Mg₂ZnCrN₄ (I4̄2m)
functional: r²SCAN
electron Frohlich coupling: 1.16
electron polaron binding: 90 meV
electron polaron mass: 1.1 m_e
mean longitudinal polar phonon: 75 meV

CdCl2-type cobalt dichloride (R3̄m), at a temperature of 600 K
functional: r2SCAN+U+rVV10
cubic forces at classical thermal displacements percent of harmonic: 28
four phonon percent of heat carrying phonons scattering: 14
tunnelling percent of conductivity: 7

BaP₄Te₂ (Pnma)
functional: r²SCAN
band gap's slope at 300 K: -0.29 meV/K
band gap's zero point shift: -68 meV
band gap's shift at 300 K: -119 meV
band gap's change from 0 to 300 K: -51 meV
mean electronic permittivity: 9.90

SrAuF₄ (I4/mcm)
functional: r²SCAN
vibrational free energy (50 K): 39 meV/atom
vibrational free energy (100 K): 35 meV/atom
vibrational free energy (200 K): 18 meV/atom
vibrational free energy (298 K): -9 meV/atom
vibrational free energy (600 K): -133 meV/atom
vibrational free energy (1000 K): -355 meV/atom

Sr₃AgSbO₆ (R3̄c)
functional: r²SCAN
formation energy: -2.3 eV/atom

AgBS₂ (R3c)
functional: r²SCAN
isochoric specific heat at 298 K: 0.432 J/(g K)

zinc(II) sulfide (P3m1)
functional: r²SCAN
remark: signs depend on the cell's orientation
piezoelectric strain coefficient (d15): 2.6 pC/N
piezoelectric strain coefficient (d22): -0.4 pC/N
piezoelectric strain coefficient (d31): 0.9 pC/N
piezoelectric strain coefficient (d33): -1.6 pC/N

La₂MgZnS₅ (Cmc2₁)
functional: r²SCAN
rms displacement along one axis at 0 K (La): 0.036 Å
rms displacement along one axis at 0 K (Mg): 0.060 Å
rms displacement along one axis at 0 K (Zn): 0.048 Å
rms displacement along one axis at 0 K (S): 0.051 Å

α-moly disilicide, at a temperature of 300 K
functional: r²SCAN
remark: metallic, and in good metals electrons carry most of the heat; the lattice part leaves out scattering by electrons, so may be too high
electronic thermal conductivity by Wiedemann Franz at 300 K: 50 W/(m K)
lattice thermal conductivity: 40 W/(m K)
isotopically pure lattice thermal conductivity: 54 W/(m K)
lattice thermal conductivity in 100 nm grains: 25 W/(m K)
lattice thermal diffusivity: 15 mm²/s
isochoric heat capacity: 2.62 MJ/(m³ K)
heat capacity weighted anharmonic linewidth percent of frequency: 0.25
lab value: thermal conductivity 49 W/(m K) (ceramic, 293 K)

Fe7Co (Im-3m)
functional: r²SCAN
rms displacement along one axis at 0 K (Fe): 0.039 Å
rms displacement along one axis at 0 K (Co): 0.038 Å

barium diazide (P2₁/m)
functional: HSE06
electronic permittivity: 2.88
refractive index: 1.70
birefringence: 0.311
reflectance below the gap: 0.067
electronic polarisability: 10.5 Å³ per formula unit

TlPd₃O₄ (Fm3̄m), n-type carriers
functional: HSE06 + spin-orbit coupling
Seebeck coefficient at 300 K (doping 1e+18 per cm³): -426 μV/K
Seebeck coefficient at 300 K (doping 1e+19 per cm³): -235 μV/K
Seebeck coefficient at 300 K (doping 1e+20 per cm³): -86 μV/K
Seebeck coefficient at 300 K (doping 1e+21 per cm³): -19 μV/K

Gd₂NBr₃ (P1̄), at a temperature of 300 K
functional: r2SCAN+rVV10
lattice thermal conductivity within one 100 nm grain (a): 0.63 W/(m K)
lattice thermal conductivity within one 100 nm grain (b): 0.69 W/(m K)
lattice thermal conductivity within one 100 nm grain (c): 0.93 W/(m K)

Th(HSO₄)₂(SO₄) (P1̄)
functional: HSE06
electronic permittivity: 2.59
refractive index: 1.61
birefringence: 0.056
reflectance below the gap: 0.054
electronic polarisability: 18.8 Å³ per formula unit

Y₃(SeO₃)₄F (P6₃)
functional: r²SCAN
rms displacement at 298 K (Y, c): 0.078 Å
rms displacement at 298 K (Y, perpendicular to c): 0.096 Å
rms displacement at 298 K (Se, c): 0.096 Å
rms displacement at 298 K (Se, perpendicular to c): 0.094 Å
rms displacement at 298 K (O, c): 0.113 Å
rms displacement at 298 K (O, perpendicular to c): 0.125 Å

BaSn₃Te₄ (Cmmm), n-type carriers
functional: HSE06 + spin-orbit coupling
Seebeck coefficient at 600 K (doping 1e+18 per cm³): -368 μV/K
Seebeck coefficient at 600 K (doping 1e+19 per cm³): -212 μV/K
Seebeck coefficient at 600 K (doping 1e+20 per cm³): -122 μV/K

MgGa₂TeSe₃ (P1)
functional: r2SCAN+rVV10 and r2SCAN
remark: signs depend on the cell's orientation
piezoelectric stress coefficient (e21): -0.01 C/m²
piezoelectric stress coefficient (e22): -0.01 C/m²
piezoelectric stress coefficient (e23): -0.01 C/m²
piezoelectric stress coefficient (e24): 0.01 C/m²
piezoelectric stress coefficient (e25): 0.11 C/m²
piezoelectric stress coefficient (e26): -0.02 C/m²

Rb(HF)(H2PO4) (Pna21)
functional: r²SCAN
strongest infrared line: 2680 cm-1
strongest infrared line's intensity: 2975 km/mol
total infrared intensity: 16100 km/mol
highest polar longitudinal frequency: 2883 cm-1

Ca₂Bi₂O₂S₃ (C2/m), holes in the valence band
functional: r2SCAN + spin-orbit coupling
Seebeck coefficient at 900 K (doping 1e+18 per cm³): 651 μV/K
Seebeck coefficient at 900 K (doping 1e+19 per cm³): 454 μV/K
Seebeck coefficient at 900 K (doping 1e+20 per cm³): 262 μV/K
Seebeck coefficient at 900 K (doping 1e+21 per cm³): 112 μV/K

hexagonal magnesium diboride
functional: r2SCAN + spin-orbit coupling
remark: The undoped crystal's own electrons and holes change the coefficient by 10 μV/K or more up to 10²¹ per cm³ at 300 K, up to 10²¹ at 600 K and up to 10²¹ at 900 K, and the second set's often at heavier doping and lower temperature too. Those values hang on the overlap, and on giving electrons and holes the same relaxation time. r2SCAN can close a real gap. HSE06 gives these bands no gap
undoped carriers of each sign (300 K): 8.8e+21 per cm³
undoped carriers of each sign (600 K): 8.8e+21 per cm³
undoped carriers of each sign (900 K): 8.8e+21 per cm³

Ca₃Ga₂N₄ (C2/m)
functional: r²SCAN
mean on site force constant (Ca): 137 N/m
mean on site force constant (Ga): 248 N/m
mean on site force constant (N): 180 N/m

NdBi₂O₄Cl (P4/mmm), at a temperature of 600 K
functional: r²SCAN
lattice thermal conductivity (a): 3.8 W/(m K)
lattice thermal conductivity (b): 3.8 W/(m K)
lattice thermal conductivity (c): 0.64 W/(m K)

pyrite-type platinum dibismuthide
functional: PBEsol + spin-orbit coupling
plasma energy: 2.1 eV
root mean square Fermi speed: 0.49 ×10⁶ m/s
states of both spins at Fermi level: 0.19 per eV per atom
electron phonon coupling lambda: 0.14
transport electron phonon coupling: 0.14
phonon energy below which half of the transport coupling lies: 8.2 meV

CoIn₃ (P4₂/mnm), at a temperature of 300 K
functional: r²SCAN
remark: metallic, and in good metals electrons carry most of the heat; the lattice part leaves out scattering by electrons, so may be too high
electronic thermal conductivity by Wiedemann Franz at 300 K: 17 W/(m K)
lattice thermal conductivity (a): 2.0 W/(m K)
lattice thermal conductivity (b): 2.0 W/(m K)
lattice thermal conductivity (c): 1.6 W/(m K)

SCOC (I4/mmm), at a temperature of 600 K
functional: r²SCAN
lattice thermal conductivity: 2.0 W/(m K)
isotopically pure lattice thermal conductivity: 2.0 W/(m K)
lattice thermal conductivity in 100 nm grains: 1.8 W/(m K)
lattice thermal diffusivity: 0.89 mm²/s
isochoric heat capacity: 2.28 MJ/(m³ K)
heat capacity weighted anharmonic linewidth percent of frequency: 6.0

NaMgAs (P4/nmm)
functional: HSE06 + spin-orbit coupling
undoped conductivity over relaxation time (a, 900 K): 0.00022 ×10¹⁸ per Ω m s
undoped conductivity over relaxation time (c, 900 K): 0.00010 ×10¹⁸ per Ω m s

Sr₂GeAsN (P2₁/m)
functional: r²SCAN
remark: without LO-TO splitting
highest zone-center phonon frequency: 661 cm-1

Ag₂SiSe₃ (Cmc2₁)
functional: r2SCAN + spin-orbit coupling
remark: The undoped crystal's own electrons and holes change the coefficient by 10 μV/K or more up to 10¹⁸ per cm³ at 900 K, and the second set's often at heavier doping and lower temperature too. Those values hang on the gap, and on giving electrons and holes the same relaxation time. r2SCAN usually makes a gap too narrow. HSE06 gives these bands a gap of 1.47 eV
undoped Seebeck coefficient (a, 600 K): -134 μV/K
undoped Seebeck coefficient (a, 900 K): -82 μV/K
undoped Seebeck coefficient (b, 600 K): -665 μV/K
undoped Seebeck coefficient (b, 900 K): -435 μV/K
undoped Seebeck coefficient (c, 600 K): -719 μV/K
undoped Seebeck coefficient (c, 900 K): -491 μV/K

Mg₂AsN₃ (Cmc2₁)
functional: r²SCAN
strongest infrared line: 448 cm-1
strongest infrared line's intensity: 990 km/mol
total infrared intensity: 5265 km/mol
highest polar longitudinal frequency: 915 cm-1

SrCoF6 (C2/m)
functional: HSE06
electronic permittivity: 2.75
refractive index: 1.66
birefringence: 0.079
reflectance below the gap: 0.061
electronic polarisability: 8.54 Å³ per formula unit

Ca₃Ni₆PdB₂ (R3̄m)
functional: r²SCAN
electron phonon coupling lambda: 0.12
three lowest branches share of lambda: 15 %
superconducting temperature: 0.00 K
superconducting temperature anisotropic: 0.00 K
Sommerfeld coefficient with phonon enhancement: 6.6 mJ/(K² mol of formula units)
states of both spins at Fermi level: 0.21 per eV per atom

C4H8Li2O8 (P-1), electrons
functional: HSE06 + spin-orbit coupling
highest power factor over relaxation time (300 K): 6.1 ×10¹⁰ W/(m K² s)
highest power factor over relaxation time (600 K): 6.0 ×10¹⁰ W/(m K² s)
highest power factor over relaxation time (900 K): 5.5 ×10¹⁰ W/(m K² s)